Simulation summary

[SCAN] Hf3ZrSi2 (Fmm2) (remark: doubtful: it includes the strain energy of another functional's geometry): energy of mixing from Hf2Si and Zr2Si in the I4/mcm structure = 3.274 meV/atom